monoclinic La3RuIn (P2_1/m, #11) by r2SCAN meta-GGA → reflectance (450 nm) 53 %, reflectance (550 nm) 56 %, reflectance (633 nm) 56 %, reflectance (650 nm) 56 %
orthorhombic Ba2Pd8P (Amm2, #38) by r2SCAN meta-GGA → reflectance (450 nm) 51 %, reflectance (550 nm) 53 %, reflectance (633 nm) 52 %, reflectance (650 nm) 53 %
hexagonal Y3Mg3Pt2Cu (P-62m, #189) by r2SCAN meta-GGA → reflectance (450 nm) 53 %, reflectance (550 nm) 62 %, reflectance (633 nm) 61 %, reflectance (650 nm) 61 %
rhombohedral Ag2InGa (R3m, #160) by r2SCAN meta-GGA → reflectance (450 nm) 80 %, reflectance (550 nm) 78 %, reflectance (633 nm) 80 %, reflectance (650 nm) 80 %
orthorhombic Y2Au3Si (Fmmm, #69) by r2SCAN meta-GGA → reflectance (450 nm) 38 %, reflectance (550 nm) 51 %, reflectance (633 nm) 56 %, reflectance (650 nm) 57 %
monoclinic La4SnSbTe2 (P2/m, #10) by r2SCAN+rVV10 → reflectance (450 nm) 33 %, reflectance (550 nm) 36 %, reflectance (633 nm) 33 %, reflectance (650 nm) 32 %
orthorhombic WRh3 (Pmmn, #59) by r2SCAN meta-GGA → reflectance (450 nm) 67 %, reflectance (550 nm) 64 %, reflectance (633 nm) 61 %, reflectance (650 nm) 61 %
orthorhombic Ca2Zn3In (Fmmm, #69) by r2SCAN meta-GGA → reflectance (450 nm) 55 %, reflectance (550 nm) 64 %, reflectance (633 nm) 73 %, reflectance (650 nm) 76 %
La3Se2S (Immm) by r2SCAN+rVV10 → reflectance (450 nm) 20 %, reflectance (550 nm) 19 %, reflectance (633 nm) 47 %, reflectance (650 nm) 54 %
D03 Fe3Ni by r2SCAN meta-GGA → reflectance (450 nm) 55 %, reflectance (550 nm) 63 %, reflectance (633 nm) 61 %, reflectance (650 nm) 62 %
tetragonal V4MnRu5 (P4/mmm, #123) by r2SCAN meta-GGA → reflectance (450 nm) 64 %, reflectance (550 nm) 63 %, reflectance (633 nm) 61 %, reflectance (650 nm) 61 %
orthorhombic Hf3Zn3Al (Imm2, #44) by r2SCAN meta-GGA → reflectance (450 nm) 46 %, reflectance (550 nm) 46 %, reflectance (633 nm) 47 %, reflectance (650 nm) 47 %
Hf4IrBi2 (I4/mcm) by r2SCAN meta-GGA → reflectance (450 nm) 45 %, reflectance (550 nm) 49 %, reflectance (633 nm) 49 %, reflectance (650 nm) 49 %
orthorhombic Pd4Cu4Au3 (Immm, #71) by r2SCAN meta-GGA → reflectance (450 nm) 52 %, reflectance (550 nm) 58 %, reflectance (633 nm) 64 %, reflectance (650 nm) 65 %
tetragonal BaNd2Mn2O7 (I4/mmm, #139) by r2SCAN+U → reflectance (450 nm) 9 %, reflectance (550 nm) 7 %, reflectance (633 nm) 15 %, reflectance (650 nm) 14 %
tetragonal Sc2NiSi2 (P4/mbm, #127) by r2SCAN meta-GGA → reflectance (450 nm) 48 %, reflectance (550 nm) 51 %, reflectance (633 nm) 51 %, reflectance (650 nm) 50 %
CaLaTeSe (R3m) by r2SCAN+rVV10 → reflectance (450 nm) 19 %, reflectance (550 nm) 14 %, reflectance (633 nm) 15 %, reflectance (650 nm) 16 %
Hf3Ru (Immm) by r2SCAN meta-GGA → reflectance (450 nm) 52 %, reflectance (550 nm) 54 %, reflectance (633 nm) 55 %, reflectance (650 nm) 55 %
monoclinic MoRu2 (C2/m, #12) by r2SCAN meta-GGA → reflectance (450 nm) 65 %, reflectance (550 nm) 64 %, reflectance (633 nm) 65 %, reflectance (650 nm) 66 %
cubic VFeCoSn (F-43m, #216) by r2SCAN meta-GGA → reflectance (450 nm) 52 %, reflectance (550 nm) 51 %, reflectance (633 nm) 57 %, reflectance (650 nm) 58 %
orthorhombic Ni3Rh4 (Immm, #71) by r2SCAN meta-GGA → reflectance (450 nm) 72 %, reflectance (550 nm) 73 %, reflectance (633 nm) 74 %, reflectance (650 nm) 74 %
tetragonal Ca2AgAl (P4/mmm, #123) by r2SCAN meta-GGA → reflectance (450 nm) 50 %, reflectance (550 nm) 44 %, reflectance (633 nm) 51 %, reflectance (650 nm) 55 %
monoclinic Y6Ge3Se2S (C2/m, #12) by r2SCAN meta-GGA → reflectance (450 nm) 33 %, reflectance (550 nm) 33 %, reflectance (633 nm) 38 %, reflectance (650 nm) 38 %
tetragonal BaAg2BiP (P4/nmm, #129) by r2SCAN+rVV10 → reflectance (450 nm) 44 %, reflectance (550 nm) 36 %, reflectance (633 nm) 31 %, reflectance (650 nm) 31 %